Computed values

We ran r2SCAN+rVV10//rev-vdW-DF2 on HCO* → CH* + O* on Rh(111) precovered with 4.0 CHC/nm² (surface cell area 1.01 nm²) (remark: the same calculation in rev-vdW-DF2 missed its lab check on clean surfaces' barriers; the surface itself rearranges; the layer rearranges into a lower form than its reference; counts from the reactant's rearranged layer; the slab's lower magnetic state isn't used) and found that its Ea from the adsorbed reactant is 1.66 eV.
When SiH3SiH2* → SiH3* + SiH2* on Mo(111) is calculated with r2SCAN+rVV10//rev-vdW-DF2 (remark: the same calculation in rev-vdW-DF2 missed its lab check), the Ea from the adsorbed reactant is 0.13 eV.